{"formula": "antipolar o-HfO2 (Pbca) with 6.25% In cation substitution compensated by 1.56% vacancies on the O sublattice", "case": "-2% biaxial strain relative to the polar phase's (111) plane, lowest-energy orientation for this phase, one Hf30In2O63 SQS cell", "xc": "r²SCAN+rVV10", "ECN(In)": 6.3, "mean bond length around In [angstrom]": 2.162, "ECN(Hf)": 6.7, "mean bond length around Hf [angstrom]": 2.115, "ECN(O)": 3.4, "mean bond length around O [angstrom]": 2.116}
{"formula": "ScF3(100) at its sixfold site", "case": "reaction ScI2* + F* + HI(g) → ScI3* + HF(g) at a top Sc atom (originally bonded to 6 F), 1.62 nm² cell", "xc": "HSE06-D3(BJ)//r²SCAN+rVV10", "remark": "not checked against measurements; a state may be metastable", "reaction energy of the ligand's uptake [eV]": 0.88}
{"formula": "bare Au(111) substrate", "case": "ordered monolayer of the thiol C6H5F9S (R-SH → RS* + ½ H2, R = 1H,1H,2H,2H-perfluorohexyl), surface density 3.43 molecules per nm², 1 in each cell", "xc": "rev-vdW-DF2", "remark": "this kind of calculation missed its lab check; without the metal adatoms that real thiolates bind; without the herringbone reconstruction", "monolayer thickness (top atom of the uncoated surface to top atom of the molecules, excluding H) [angstrom]": 9.1}
{"formula": "MoC", "sg": "P-6m2", "case": "Zn migration by the vacancy mechanism, on C's site, paired with a vacancy of C", "xc": "DFT-r2SCAN", "Bader charge of Zn in the lowest-energy configuration [e]": -0.30, "magnetic moment of Zn in the lowest-energy state [μ_B]": 0, "ground-state relaxation volume [Å3]": 9.6, "minimum Zn-Mo distance in the ground state [angstrom]": 2.32, "minimum Zn-C distance in the ground state [angstrom]": 2.81}
{"formula": "w-aluminium nitride", "case": "Si-vacancy pair (Si_Al–V_N), charge -1, spin 1/2, about Cs symmetry, nucleus: Al with 4 N at 1.86 to 1.90 Å, 5.24 Å from the atom with the most spin, mean of 2 alike", "xc": "PBEsol on HSE06 geometries", "remark": "the isotropic part lacks core polarization", "isotropic component of the aluminum-27 hyperfine interaction [MHz]": 32.3, "²⁷Al anisotropic hyperfine constant b (A∥ = a + 2b) [MHz]": 1.74}
{"formula": "amorphous HfO2 surface model (OH coverage = 6.7 nm⁻²)", "case": "band of the bend of OH bonded to two Hf (the 3rd highest in wavenumber of 5 such; 2 modes per cell) at the reacting site after the step O-H* + O-HfCl3* → (O)2HfCl2* + HCl (earlier: HfCl4 binds at O-H and loses Cl as HCl), in-plane cell area of 1.2 nm²", "xc": "r²SCAN+rVV10", "remark": "such values missed their lab check in r2SCAN+rVV10; one small patch, and a learned potential made the glass; the product may have lower forms", "lower end of the band's harmonic frequency range [cm-1]": 793, "harmonic wave number of the uppermost mode in the band [cm-1]": 800, "harmonic infrared absorption frequency for surface-normal polarisation [cm-1]": 800}
{"formula": "chlorinated α-Al2O3(0001), with 5.1 terminal Cl and 5.1 bridging OH per nm²", "case": "surface O atom (bonded to 3 Al, and to Ti of the adsorbate; 2.6 Å below the adsorbate-free surface's top heavy atom; one of 3 alike) beside the adsorbed product of the step O-H* + Ti(OiPr)4 → O-Ti(OiPr)3* + iPrOH, coverage 0.73 per nm²", "xc": "PBEsol ΔSCF on r²SCAN+rVV10 geometries", "remark": "its lab check passed, but had no case like this; the product may have lower forms", "O 1s BE (vs. E_vac of the adsorbate-free surface, one-point calibration to experiment) [eV]": 538.25, "E_B(O 1s) − E_B(substrate O 1s) [eV]": 0.21}
{"formula": "Ge substituting for Nb in amorphous NbN", "case": "mean value over the sites sampled", "xc": "PBEsol on r²SCAN geometries", "remark": "not checked against measurements; a learned potential made the glass", "substitution energy relative to bulk Ge and bulk Nb [eV]": 2.92}
{"formula": "cleavage of the Si–O bond in Si(CH3)F2-OSiH3, a molecular model of low-k organosilicate glass, by aqueous HF", "case": "3 added explicit waters, c(etchant) = 1 mol/L, along the associative path", "xc": "DLPNO-CCSD(T)/CBS//B3LYP-D4 plus ωB97M-V/SMD solvation", "remark": "this method missed its lab check; the change with temperature is unreliable", "lg(k/s⁻¹) per bond from Eyring theory at 80 °C and c(etchant) = 1 mol/L": 1.9}
{"formula": "α-cristobalite SiO2(101) with 4.9 single silanols per nm²", "case": "band of the bend of CH bonded to two C and Zr (the 5th highest in wavenumber of 6 such; 2 modes per cell) at the reacting site after the step O-SiMe3* + ZrCp(NMe2)3 → O-Zr(C5H5)(NMe2)2* + SiMe3(NMe2) (earlier: SiMe3(NMe2) binds at O-H and loses NMe2 as HNMe2), 1.6 nm² cell", "xc": "rev-vdW-DF2", "remark": "such values missed their lab check in r2SCAN+rVV10; the product may have lower forms", "intensity-weighted harmonic frequency ΣI_iω_i/ΣI_i [cm-1]": 882}
{"formula": "zinc-blende ZnS", "case": "Na hopping between interstitial positions, path: the lowest for long-range travel, charge +1", "xc": "DFT-r2SCAN", "remark": "not checked against measurements", "migration energy [eV]": 0.98, "migration volume (positive if pressure raises the barrier) [Å3]": 8.1, "rate of change of the diffusion barrier with equibiaxial tensile strain in the (001) plane, lowest value over orientations [meV/%]": -50, "strain derivative of the migration barrier for biaxial strain in the (001) plane (tensile positive), maximum over orientations [meV/%]": -20, "minimum strain derivative of the migration barrier over orientations, uniaxial stress along [110] (tensile strain positive) [meV/%]": -67, "upper limit over orientations of the slope of hopping barrier versus tensile strain, uniaxial loading along [110] [meV/%]": 20}
{"formula": "O vacancy near the amorphous ZrO2/amorphous Al2O3 interface", "case": "5.2 Å into the amorphous Al2O3 from interface 1, total charge +2, reaction: H in the O vacancy + H on a nearby anion → the vacancy + H2", "xc": "HSE06 + transition-state theory with a kT/h prefactor", "remark": "one path at one site in one model; not checked against measurements", "log10 k_f (k_f in s⁻¹, ZPE-corrected) at 125 °C": 1.1, "log10 k_f (k_f in s⁻¹, ZPE-corrected) at 400 °C": 6.2}
{"formula": "amorphous Si40O40N18C10H14 cell representing SiOCN with 11 at.% H", "case": "reaction Si-O + H2S → Si-SH + H-O of one molecule with one Si-O bond, on average for 3 bonds taken as representative", "xc": "r²SCAN on r²SCAN+rVV10 geometries", "remark": "barely checked against measurements; the glass is a bond-switching model; probably about 0.2 eV too low, to judge by coupled cluster on molecules; at some sites the attacked bond doesn't fully break", "saddle-point energy (isolated molecule + pristine glass taken as zero) [eV]": 2.89, "ΔE‡ relative to the molecule's lowest minimum beside the bond [eV]": 2.53}
{"formula": "BP (F-43m) with Si on 6.25% of the B sites (2.7×10²¹ cm⁻³)", "case": "periodic array of neutral dopants, at the undoped r2SCAN lattice, no spin-orbit coupling", "xc": "TASK on r²SCAN geometries", "remark": "not checked against measurements", "penetration of the Fermi level into the rigid conduction band of the undoped host filled with as many electrons [eV]": 0.496, "rigid-band density of states at the Fermi level of the undoped host at the same electron concentration [per eV per cm³]": 8.7e+21}
{"formula": "yttrium-doped cubic SrTiO3 (space group Pm-3m), 6.25% Sr-site substitution, 1.0×10²¹ cm⁻³", "case": "periodically repeated neutral dopants, lattice constants fixed at the undoped r2SCAN values, no SOC", "xc": "HSE06 on r²SCAN geometries", "remark": "not checked against measurements", "calculated E_C − E_V of the undoped host [eV]": 3.306}
{"formula": "diamond-cubic germanium", "case": "Cr at a substitutional site (Cr_Ge), at the measured lattice, charge 0, spin 1, about Td symmetry, nucleus: Ge with 4 Ge at 2.45 Å, 7.97 Å from the atom with the most spin, mean of 12 alike", "xc": "r²SCAN on HSE06 geometries", "remark": "may be spin-contaminated; the isotropic part lacks core polarization", "⁷³Ge Fermi contact hyperfine interaction [MHz]": 1.09, "⁷³Ge dipolar hyperfine constant T (A∥ = a_iso + 2T) [MHz]": 0.23}
{"formula": "acid hydrolysis of the Hf–O bond in the HfO2 cluster model Hf(OH)3-OHf(OH)3 by aqueous H3O⁺", "case": "extra explicit H2O: 6, etchant: 1 mol/L, reaction type: hydrolysis", "xc": "r²SCAN-D4/SMD//B3LYP-D4", "remark": "this method missed its lab check; the metal has fewer neighbors than in many solids, so may react far more easily than its film; the metal may hold too few waters; ωB97M-V's barriers on metals are below measured ones; forms with a further bridge, which can be much lower, were left out", "activation free energy at 25 °C (largest rise from the reactants or any earlier minimum) [kJ mol⁻¹]": 58.0, "lg(k/s⁻¹) per bond from Eyring theory at 25 °C and c(etchant) = 1 mol/L": 2.6}
{"formula": "the gas-phase addition MoO2Cl2 + N2H4 → MoO(NH2NH)(OH)Cl2", "xc": "r²SCAN-D4//ωB97X-D3(BJ)", "remark": "not checked against measurements", "Δ_rH(298 K) [kJ mol⁻¹]": -48.1}
{"formula": "NbBr5(a) → NbBr4(a) + Br(a) on Si-terminated NbSi2(10-12) predosed to a coverage of 9.8 H atoms/nm²", "case": "in-plane cell area 1.53 nm²", "xc": "rev-vdW-DF2", "remark": "the surface itself rearranges; the layer rearranges into a higher form than its reference, and a lower one may exist", "Nb–Br distance in the transition state, breaking bond [angstrom]": 3.06, "absolute value of the transition-state imaginary frequency, frozen slab [cm-1]": 109, "q_ads(TS), net Bader charge [e]": -1.22, "E_ZPE(TS) − E_ZPE(IS) [eV]": -0.01}
{"formula": "bare GaN(10-10) surface", "case": "ordered monolayer of the thiol C11H22S (R-SH → RS* + H*, R = undec-10-enyl, H* on a surface anion)", "xc": "BEEF-vdW on rev-vdW-DF2 geometries", "remark": "this kind of calculation missed its lab check", "surface coverage that minimizes the energy per molecule (out of 2.43, 3.04 and 4.06) [molecules/nm²]": 2.43}
{"formula": "bare Ni(111) substrate", "case": "ordered monolayer of the alcohol C4H10O (R-OH → RO* + ½ H2, R = butyl)", "xc": "rev-vdW-DF2", "remark": "not checked against measurements; a small difference, which magnifies errors", "grafting energy per additional molecule between grafting densities of 3.85 and 4.81 nm⁻² (negative = favourable) [eV]": -0.9, "grafting energy per additional molecule between grafting densities of 4.81 and 5.50 nm⁻² (negative = favourable) [eV]": 0.2}
{"formula": "amorphous In-Ga-Zn-O (In:Ga:Zn = 1:4:1)", "case": "In atom (bonded to 5 O at 2.08 to 2.20 Å), defect-free, melt-quenched sample 3", "xc": "r²SCAN with semicore states", "remark": "such values missed their lab check, which had only other elements; a learned potential made the glass", "indium-115 quadrupolar coupling C_Q [MHz]": 263}
{"formula": "Ru (elemental ruthenium)", "sg": "Fm-3m, no. 225", "case": "tensile axis ∥ [210], all other σ_ij = 0", "xc": "DFT-r2SCAN", "lateral strain ε_lat normal to the plane containing the load axis and [001] at 1% longitudinal tensile strain [%]": -0.1, "lateral strain ε_lat normal to the plane containing the load axis and [001] at 2.5% longitudinal tensile strain [%]": -0.3, "lateral strain ε_lat normal to the plane containing the load axis and [001] at 5% longitudinal tensile strain [%]": -0.7}
{"formula": "C_N defect near the Al2O3-on-GaN(0001) interface", "case": "6.1 Å from the Al2O3/N-face GaN(000-1) interface (interface 2), on the GaN side", "xc": "TASK", "remark": "one site in one model; the same calculation in HSE06 missed its lab check", "thermodynamic charge-state transition energy (0/-1) from the valence band top of GaN [eV]": 0.44}